Relaxed structures from a DFT study of S on N's site at the threading edge (a-type) dislocation in GaN (P63mc)

They can include metastable forms and reference structures, such as a clean host or a free molecule. Learned potentials proposed many of the starting structures, and made any amorphous part.

The defect in the dipole's cell (Ga340N339S, net moment 1 μB), relaxed in r2SCAN:
680
Lattice="27.1075 0 -0.0001 1.6682 27.6389 -0.0003 0 0 10.3674" pbc="T T T"
Ga 19.452 0.191 0.003
Ga 22.816 0.205 -0.001
Ga 16.055 0.34 0.004
Ga 26.223 0.37 0.002
Ga 12.662 0.532 0.003
Ga 2.524 0.554 0.003
Ga 5.918 0.706 0.002
Ga 9.276 0.7 0.003
Ga 17.82 2.95 -0.001
Ga 21.136 2.901 -0.001
Ga 0.727 3.104 -0.001
Ga 14.463 3.099 0
Ga 4.145 3.301 0
Ga 11.059 3.305 -0.001
Ga 7.605 3.472 0.002
Ga 13.756 17.238 0
Ga 7.634 17.412 -0.001
Ga 10.713 17.374 0
Ga 15.403 19.966 0.004
Ga 2.939 20.06 0
Ga 12.319 20.107 0.002
Ga 6.06 20.157 0.001
Ga 9.196 20.173 0.001
Ga 14.088 22.796 -0.001
Ga 4.369 22.85 -0.001
Ga 7.613 22.915 0
Ga 10.848 22.896 0.001
Ga 22.822 25.059 0.005
Ga 19.309 25.221 0.006
Ga 26.289 25.269 0.005
Ga 15.915 25.406 0.005
Ga 2.584 25.459 0.002
Ga 5.938 25.598 0.001
Ga 9.253 25.639 0.002
Ga 12.565 25.571 0.002
Ga 21.251 19.164 0.084
N 18.031 8.442 1.947
N 21.158 8.385 1.946
N 24.294 8.417 1.946
N 27.405 8.542 1.945
N 14.939 8.583 1.946
N 3.331 8.761 1.937
N 11.924 8.799 1.936
N 6.153 9.166 1.889
N 9.11 9.191 1.886
N 19.639 11.194 1.937
N 22.702 11.171 1.936
N 16.603 11.33 1.939
N 25.754 11.271 1.937
N 1.648 11.485 1.936
N 13.613 11.543 1.937
N 4.58 11.794 1.922
N 10.683 11.826 1.922
N 7.629 11.931 1.917
N 21.177 13.938 1.923
N 24.206 13.989 1.927
N 18.165 14.065 1.932
N 27.19 14.213 1.932
N 15.189 14.296 1.937
N 3.05 14.482 1.932
N 12.217 14.527 1.935
N 6.091 14.638 1.931
N 9.173 14.652 1.932
N 22.694 16.68 1.91
N 19.694 16.763 1.917
N 25.643 16.922 1.922
N 16.75 17.039 1.933
N 1.507 17.196 1.936
N 13.763 17.258 1.941
N 4.548 17.36 1.938
N 7.633 17.422 1.939
N 10.718 17.388 1.94
N 21.23 19.42 1.864
N 24.051 19.598 1.891
N 18.372 19.75 1.92
N 26.99 19.903 1.934
N 15.385 19.983 1.945
N 2.945 20.069 1.941
N 12.312 20.117 1.946
N 6.062 20.161 1.945
N 9.195 20.177 1.946
N 24.96 22.509 1.934
N 17.339 22.608 1.95
N 28.234 22.705 1.948
N 19.453 0.161 1.973
N 22.819 0.184 1.968
N 16.06 0.303 1.969
N 26.223 0.337 1.965
N 2.523 0.521 1.965
N 12.666 0.499 1.968
N 5.918 0.685 1.971
N 9.277 0.68 1.972
N 17.82 2.925 1.964
N 21.134 2.88 1.963
N 24.46 2.932 1.963
N 0.728 3.073 1.963
N 14.464 3.069 1.965
N 4.145 3.267 1.968
N 11.06 3.272 1.969
N 7.605 3.462 1.982
N 19.519 5.629 1.957
N 22.772 5.623 1.957
N 16.255 5.714 1.959
N 26.049 5.698 1.958
N 2.269 5.855 1.962
N 12.944 5.878 1.963
N 5.688 6.126 1.974
N 9.534 6.153 1.973
S 21.017 22.172 2.003
N 4.375 22.84 1.952
N 14.076 22.79 1.954
N 7.613 22.906 1.954
N 10.844 22.889 1.955
N 22.827 25.06 1.984
N 19.336 25.172 1.977
N 26.295 25.241 1.968
N 2.588 25.432 1.961
N 15.922 25.373 1.967
N 5.938 25.577 1.962
N 9.252 25.622 1.964
N 12.566 25.552 1.965
Ga 19.469 2.02 2.595
Ga 22.806 2.036 2.594
Ga 16.11 2.149 2.595
Ga 26.178 2.173 2.594
Ga 12.721 2.342 2.597
Ga 2.475 2.357 2.597
Ga 5.903 2.541 2.6
Ga 9.303 2.538 2.6
Ga 21.143 4.726 2.592
Ga 17.867 4.772 2.592
Ga 24.426 4.774 2.592
Ga 0.641 4.906 2.593
Ga 14.56 4.908 2.592
Ga 4.034 5.1 2.598
Ga 11.178 5.11 2.597
Ga 7.601 5.325 2.635
Ga 19.577 7.472 2.592
Ga 22.736 7.465 2.592
Ga 25.892 7.536 2.592
Ga 16.436 7.554 2.593
Ga 1.903 7.676 2.594
Ga 13.339 7.701 2.594
Ga 4.927 7.887 2.594
Ga 10.334 7.911 2.593
Ga 21.165 10.22 2.59
Ga 18.082 10.28 2.591
Ga 24.256 10.252 2.59
Ga 15.04 10.425 2.591
Ga 27.321 10.379 2.591
Ga 3.219 10.598 2.588
Ga 12.048 10.639 2.587
Ga 6.136 10.957 2.587
Ga 9.133 10.977 2.586
Ga 19.641 13.02 2.587
Ga 22.704 12.996 2.585
Ga 25.756 13.099 2.587
Ga 16.615 13.165 2.589
Ga 1.645 13.323 2.586
Ga 13.632 13.384 2.587
Ga 4.609 13.605 2.589
Ga 10.664 13.635 2.59
Ga 7.635 13.728 2.589
Ga 21.174 15.75 2.576
Ga 24.225 15.803 2.584
Ga 18.157 15.889 2.589
Ga 27.204 16.045 2.584
Ga 15.193 16.134 2.588
Ga 3.071 16.307 2.589
Ga 12.206 16.352 2.591
Ga 6.105 16.454 2.591
Ga 9.167 16.468 2.591
Ga 22.655 18.484 2.58
Ga 19.752 18.584 2.587
Ga 25.608 18.738 2.578
Ga 16.809 18.867 2.59
Ga 1.464 19.028 2.589
Ga 13.809 19.09 2.593
Ga 4.526 19.186 2.59
Ga 7.631 19.248 2.591
Ga 10.737 19.215 2.592
Ga 26.696 21.714 2.586
Ga 15.628 21.802 2.589
Ga 2.793 21.892 2.586
Ga 12.427 21.945 2.59
Ga 6.011 21.99 2.589
Ga 9.222 22.007 2.59
Ga 24.639 24.312 2.603
Ga 17.558 24.434 2.601
Ga 28.053 24.522 2.591
Ga 14.195 24.621 2.593
Ga 4.298 24.669 2.59
Ga 7.604 24.741 2.591
Ga 10.89 24.724 2.592
Ga 22.818 26.936 2.598
Ga 19.385 27.033 2.597
Ga 26.228 27.077 2.595
Ga 15.985 27.214 2.596
Ga 2.529 27.262 2.594
Ga 5.918 27.417 2.594
Ga 12.603 27.395 2.595
Ga 9.263 27.468 2.594
Ga 7.638 8.448 2.717
Ga 23.703 21.279 2.683
Ga 18.748 21.478 2.65
Ga 21.052 24.363 2.656
N 21.143 4.737 4.55
N 24.423 4.788 4.549
N 16.445 7.548 4.538
N 19.579 7.47 4.539
N 22.734 7.465 4.539
N 25.884 7.534 4.537
N 1.885 7.668 4.532
N 13.361 7.688 4.532
N 4.895 7.862 4.522
N 10.372 7.883 4.521
N 7.642 8.153 4.51
N 21.164 10.211 4.532
N 24.26 10.243 4.531
N 18.079 10.268 4.532
N 15.037 10.407 4.532
N 27.327 10.364 4.531
N 3.23 10.578 4.527
N 12.042 10.618 4.527
N 6.153 10.913 4.505
N 9.121 10.935 4.503
N 19.633 13.007 4.524
N 22.707 12.984 4.522
N 25.768 13.085 4.525
N 16.606 13.151 4.529
N 1.665 13.299 4.526
N 13.618 13.362 4.53
N 4.628 13.58 4.52
N 10.651 13.611 4.521
N 7.638 13.706 4.517
N 21.17 15.736 4.504
N 24.229 15.796 4.513
N 18.155 15.886 4.523
N 27.222 16.021 4.522
N 15.185 16.116 4.531
N 3.087 16.286 4.527
N 12.196 16.332 4.531
N 6.112 16.439 4.527
N 9.164 16.453 4.528
N 22.657 18.483 4.489
N 19.748 18.596 4.504
N 25.618 18.717 4.507
N 16.817 18.865 4.529
N 1.47 19.011 4.531
N 13.809 19.076 4.538
N 4.531 19.176 4.535
N 7.633 19.241 4.536
N 10.736 19.205 4.538
N 23.591 21.337 4.53
N 26.687 21.72 4.545
N 15.633 21.808 4.547
N 2.793 21.898 4.544
N 12.428 21.948 4.547
N 6.011 21.995 4.545
N 9.222 22.011 4.546
N 19.468 2.033 4.559
N 22.803 2.048 4.558
N 16.111 2.171 4.557
N 26.178 2.204 4.555
N 2.475 2.39 4.559
N 12.72 2.372 4.56
N 5.905 2.564 4.569
N 9.301 2.56 4.569
N 17.871 4.784 4.55
N 0.635 4.929 4.551
N 14.567 4.926 4.551
N 4.029 5.127 4.56
N 11.183 5.134 4.56
N 7.604 5.334 4.593
N 18.809 21.575 4.565
N 21.009 24.204 4.605
N 24.627 24.337 4.568
N 17.55 24.462 4.562
N 28.048 24.548 4.556
N 14.194 24.64 4.557
N 4.297 24.691 4.553
N 10.89 24.74 4.554
N 7.605 24.757 4.553
N 22.798 26.918 4.57
N 19.39 27.037 4.561
N 26.225 27.109 4.56
N 15.983 27.247 4.559
N 2.529 27.296 4.557
N 5.92 27.444 4.559
N 12.601 27.42 4.561
N 9.263 27.489 4.56
Ga 19.449 0.18 5.187
Ga 22.813 0.199 5.188
Ga 16.059 0.332 5.189
Ga 26.224 0.371 5.187
Ga 12.661 0.534 5.187
Ga 2.524 0.556 5.186
Ga 5.918 0.707 5.186
Ga 9.276 0.702 5.186
Ga 17.82 2.947 5.184
Ga 21.135 2.899 5.183
Ga 24.46 2.954 5.183
Ga 0.727 3.105 5.184
Ga 14.464 3.098 5.183
Ga 4.145 3.302 5.184
Ga 11.059 3.306 5.183
Ga 7.605 3.472 5.185
Ga 19.521 5.64 5.18
Ga 22.771 5.635 5.18
Ga 16.261 5.724 5.178
Ga 26.044 5.711 5.178
Ga 2.262 5.87 5.175
Ga 12.951 5.889 5.173
Ga 5.689 6.153 5.171
Ga 9.529 6.184 5.169
Ga 18.034 8.438 5.181
Ga 21.159 8.384 5.181
Ga 24.292 8.415 5.181
Ga 27.401 8.533 5.181
Ga 14.946 8.571 5.182
Ga 3.324 8.742 5.181
Ga 11.935 8.778 5.18
Ga 6.187 9.111 5.161
Ga 9.083 9.136 5.158
Ga 19.636 11.187 5.18
Ga 22.704 11.166 5.18
Ga 16.599 11.318 5.181
Ga 25.76 11.26 5.18
Ga 1.659 11.464 5.179
Ga 13.606 11.521 5.179
Ga 4.602 11.766 5.175
Ga 10.665 11.798 5.175
Ga 7.631 11.907 5.173
Ga 21.176 13.936 5.176
Ga 24.21 13.987 5.177
Ga 18.162 14.062 5.179
Ga 27.206 14.191 5.177
Ga 15.178 14.275 5.18
Ga 3.069 14.458 5.179
Ga 12.202 14.504 5.181
Ga 6.1 14.621 5.179
Ga 9.168 14.635 5.18
Ga 22.677 16.7 5.165
Ga 19.716 16.788 5.173
Ga 25.653 16.904 5.173
Ga 16.75 17.025 5.182
Ga 1.518 17.173 5.179
Ga 13.756 17.236 5.184
Ga 4.556 17.345 5.182
Ga 7.634 17.411 5.183
Ga 10.713 17.373 5.184
Ga 21.256 19.549 5.243
Ga 24.042 19.599 5.155
Ga 18.401 19.748 5.192
Ga 26.981 19.884 5.176
Ga 15.394 19.968 5.188
Ga 2.943 20.06 5.183
Ga 12.315 20.107 5.187
Ga 6.062 20.157 5.184
Ga 9.195 20.173 5.185
Ga 24.938 22.492 5.173
Ga 17.306 22.632 5.205
Ga 28.23 22.712 5.179
Ga 14.071 22.797 5.188
Ga 4.374 22.851 5.183
Ga 7.613 22.915 5.184
Ga 10.842 22.897 5.185
Ga 22.812 25.033 5.202
Ga 19.315 25.186 5.203
Ga 26.293 25.271 5.19
Ga 15.91 25.41 5.19
Ga 2.587 25.462 5.186
Ga 5.939 25.599 5.185
Ga 9.252 25.641 5.186
Ga 12.562 25.573 5.187
Ga 20.627 22.29 5.278
N 26.219 0.333 7.15
N 2.522 0.521 7.149
N 17.82 2.927 7.149
N 21.134 2.88 7.147
N 24.456 2.926 7.147
N 0.726 3.071 7.147
N 14.46 3.075 7.148
N 19.519 5.63 7.141
N 22.772 5.623 7.14
N 16.255 5.715 7.143
N 26.047 5.696 7.142
N 2.268 5.854 7.146
N 12.943 5.881 7.146
N 18.031 8.444 7.13
N 21.159 8.385 7.13
N 24.294 8.417 7.129
N 27.405 8.541 7.128
N 14.94 8.585 7.129
N 3.331 8.76 7.12
N 11.924 8.801 7.119
N 6.153 9.166 7.073
N 9.11 9.191 7.07
N 19.639 11.196 7.121
N 22.702 11.172 7.12
N 16.605 11.335 7.123
N 25.754 11.27 7.12
N 1.649 11.483 7.12
N 13.614 11.545 7.122
N 4.58 11.794 7.106
N 10.683 11.827 7.105
N 7.629 11.931 7.101
N 21.177 13.942 7.108
N 24.207 13.988 7.109
N 18.169 14.076 7.115
N 27.192 14.21 7.116
N 15.192 14.302 7.122
N 3.051 14.481 7.116
N 12.218 14.527 7.118
N 6.092 14.638 7.115
N 9.173 14.652 7.115
N 22.692 16.674 7.082
N 19.709 16.789 7.098
N 25.65 16.916 7.108
N 16.757 17.058 7.122
N 1.509 17.194 7.119
N 13.765 17.259 7.124
N 4.55 17.359 7.122
N 7.633 17.422 7.123
N 10.719 17.388 7.124
N 21.272 19.54 7.11
N 24.08 19.573 7.075
N 18.388 19.799 7.116
N 26.997 19.899 7.117
N 15.387 19.986 7.128
N 2.949 20.069 7.125
N 12.314 20.116 7.131
N 6.063 20.161 7.129
N 9.195 20.177 7.13
N 24.953 22.493 7.134
N 28.233 22.702 7.135
N 4.375 22.84 7.137
N 14.07 22.79 7.143
N 7.613 22.906 7.139
N 10.842 22.889 7.14
N 2.586 25.431 7.146
N 5.937 25.577 7.146
N 9.251 25.623 7.148
N 12.562 25.554 7.149
N 19.448 0.161 7.156
N 22.806 0.167 7.156
N 16.051 0.319 7.153
N 12.662 0.504 7.152
N 5.917 0.685 7.155
N 9.275 0.681 7.156
N 4.144 3.267 7.152
N 11.058 3.274 7.153
N 7.604 3.462 7.166
N 5.687 6.126 7.158
N 9.533 6.154 7.157
N 20.531 22.471 7.165
N 17.306 22.621 7.153
N 22.797 25.01 7.168
N 19.284 25.22 7.157
N 26.287 25.233 7.154
N 15.907 25.386 7.152
Ga 22.652 18.477 7.712
Ga 19.783 18.629 7.717
Ga 18.908 21.593 7.706
Ga 20.962 24.227 7.711
Ga 19.47 2.018 7.776
Ga 22.8 2.025 7.776
Ga 16.106 2.157 7.777
Ga 26.176 2.17 7.778
Ga 12.719 2.346 7.78
Ga 2.474 2.356 7.781
Ga 5.903 2.541 7.784
Ga 9.302 2.539 7.783
Ga 21.143 4.725 7.775
Ga 17.868 4.773 7.775
Ga 24.424 4.77 7.775
Ga 0.64 4.905 7.776
Ga 14.558 4.912 7.776
Ga 4.033 5.099 7.782
Ga 11.177 5.112 7.78
Ga 7.6 5.325 7.819
Ga 19.577 7.472 7.775
Ga 22.736 7.465 7.775
Ga 25.891 7.534 7.776
Ga 16.436 7.555 7.776
Ga 1.903 7.675 7.777
Ga 13.339 7.703 7.777
Ga 4.927 7.887 7.778
Ga 10.334 7.912 7.776
Ga 21.165 10.221 7.773
Ga 18.083 10.282 7.774
Ga 24.256 10.252 7.773
Ga 15.042 10.428 7.774
Ga 27.32 10.378 7.774
Ga 3.219 10.597 7.772
Ga 12.049 10.64 7.771
Ga 6.136 10.957 7.771
Ga 9.133 10.977 7.77
Ga 19.641 13.023 7.768
Ga 22.704 12.997 7.767
Ga 25.756 13.098 7.769
Ga 16.619 13.172 7.77
Ga 1.646 13.321 7.77
Ga 13.635 13.388 7.771
Ga 4.61 13.604 7.773
Ga 10.665 13.636 7.773
Ga 7.636 13.728 7.773
Ga 21.174 15.755 7.755
Ga 24.225 15.802 7.759
Ga 18.168 15.907 7.76
Ga 27.209 16.04 7.768
Ga 15.201 16.144 7.771
Ga 3.073 16.306 7.772
Ga 12.209 16.352 7.774
Ga 6.106 16.454 7.774
Ga 9.168 16.468 7.775
Ga 25.624 18.727 7.771
Ga 16.836 18.899 7.772
Ga 1.469 19.026 7.771
Ga 13.815 19.092 7.775
Ga 4.529 19.186 7.774
Ga 7.632 19.248 7.775
Ga 10.739 19.215 7.775
Ga 26.695 21.707 7.77
Ga 15.641 21.807 7.77
Ga 2.792 21.891 7.771
Ga 12.428 21.945 7.773
Ga 6.011 21.989 7.773
Ga 9.221 22.007 7.774
Ga 24.618 24.3 7.781
Ga 17.548 24.443 7.769
Ga 28.048 24.52 7.774
Ga 14.192 24.622 7.774
Ga 4.296 24.669 7.774
Ga 7.603 24.741 7.775
Ga 10.888 24.725 7.775
Ga 22.792 26.899 7.774
Ga 19.376 27.043 7.776
Ga 26.221 27.069 7.777
Ga 15.982 27.221 7.778
Ga 2.527 27.26 7.778
Ga 5.918 27.417 7.778
Ga 12.602 27.397 7.778
Ga 9.262 27.468 7.778
Ga 7.638 8.448 7.901
Ga 23.695 21.24 7.853
N 22.718 18.407 9.633
N 19.707 18.537 9.646
N 19.469 2.038 9.742
N 22.803 2.051 9.74
N 16.11 2.176 9.741
N 26.177 2.202 9.739
N 2.474 2.389 9.743
N 12.72 2.371 9.745
N 21.144 4.738 9.733
N 17.87 4.785 9.734
N 24.423 4.789 9.733
N 0.635 4.928 9.734
N 14.566 4.927 9.735
N 4.03 5.126 9.744
N 11.183 5.134 9.744
N 16.444 7.548 9.721
N 19.579 7.47 9.723
N 22.735 7.464 9.722
N 25.885 7.533 9.72
N 1.886 7.667 9.716
N 13.36 7.688 9.716
N 4.895 7.862 9.706
N 10.372 7.883 9.704
N 7.642 8.153 9.694
N 21.164 10.209 9.715
N 24.261 10.24 9.715
N 18.077 10.265 9.716
N 15.034 10.405 9.715
N 27.33 10.361 9.714
N 3.231 10.578 9.71
N 12.041 10.618 9.711
N 6.153 10.913 9.688
N 9.121 10.935 9.687
N 19.63 13.001 9.706
N 22.71 12.978 9.705
N 16.599 13.144 9.71
N 25.776 13.076 9.707
N 1.666 13.301 9.71
N 13.617 13.363 9.713
N 4.629 13.58 9.704
N 10.65 13.612 9.705
N 7.638 13.706 9.7
N 21.171 15.722 9.691
N 24.251 15.77 9.691
N 18.136 15.865 9.697
N 27.222 16.026 9.707
N 15.184 16.12 9.713
N 3.087 16.287 9.711
N 12.196 16.334 9.714
N 6.112 16.439 9.711
N 9.165 16.453 9.712
N 25.601 18.733 9.701
N 16.835 18.878 9.715
N 1.463 19.013 9.715
N 13.816 19.078 9.722
N 4.529 19.178 9.719
N 7.633 19.242 9.72
N 10.739 19.206 9.722
N 23.466 21.353 9.702
N 18.925 21.574 9.706
N 26.65 21.718 9.729
N 15.668 21.805 9.738
N 2.781 21.898 9.729
N 12.44 21.947 9.733
N 6.009 21.995 9.729
N 9.225 22.011 9.73
N 21.009 24.269 9.709
N 24.614 24.337 9.75
N 17.565 24.46 9.748
N 28.042 24.545 9.739
N 14.2 24.638 9.741
N 4.295 24.69 9.737
N 10.892 24.739 9.738
N 7.605 24.757 9.737
N 22.797 26.928 9.749
N 19.389 27.056 9.749
N 26.223 27.106 9.742
N 15.986 27.244 9.745
N 2.528 27.294 9.74
N 5.92 27.443 9.743
N 12.602 27.418 9.745
N 9.263 27.488 9.744
N 5.905 2.563 9.752
N 9.302 2.559 9.753
N 7.604 5.333 9.777
Ga 20.588 22.466 10.141
Ga 6.187 9.111 10.345
Ga 9.082 9.136 10.342
Ga 24.01 19.612 10.339
Ga 24.888 22.488 10.346
Ga 24.46 2.955 10.366
Ga 19.521 5.64 10.364
Ga 22.772 5.635 10.364
Ga 16.26 5.725 10.362
Ga 26.044 5.711 10.362
Ga 2.262 5.869 10.358
Ga 12.951 5.889 10.357
Ga 5.689 6.153 10.355
Ga 9.529 6.183 10.353
Ga 18.033 8.436 10.365
Ga 21.159 8.382 10.365
Ga 24.293 8.413 10.364
Ga 27.402 8.531 10.365
Ga 14.945 8.57 10.365
Ga 3.324 8.742 10.365
Ga 11.934 8.778 10.364
Ga 19.635 11.181 10.364
Ga 22.705 11.16 10.364
Ga 16.596 11.313 10.365
Ga 25.764 11.255 10.364
Ga 1.659 11.465 10.362
Ga 13.606 11.522 10.362
Ga 4.602 11.766 10.359
Ga 10.665 11.798 10.359
Ga 7.631 11.907 10.357
Ga 21.175 13.919 10.36
Ga 18.154 14.046 10.363
Ga 24.22 13.967 10.362
Ga 27.207 14.193 10.361
Ga 15.177 14.276 10.362
Ga 3.07 14.459 10.362
Ga 12.202 14.504 10.364
Ga 6.1 14.622 10.363
Ga 9.167 14.636 10.363
Ga 22.707 16.636 10.359
Ga 19.688 16.727 10.359
Ga 25.652 16.91 10.356
Ga 16.749 17.028 10.36
Ga 1.518 17.175 10.363
Ga 4.556 17.346 10.366
Ga 18.431 19.749 10.359
Ga 26.973 19.886 10.363
Ga 17.349 22.623 10.359
Ga 28.211 22.709 10.361
